Simulation summary

| Formula | System | Theory | Zero-point energy [eV] |
|---|---|---|---|
| gaseous MoO(Me-amd)2⁺ | doublet, cation of: bis(N,N'-dimethylacetamidinato)oxomolybdenum | ωB97X-D3(BJ) | 7.345 |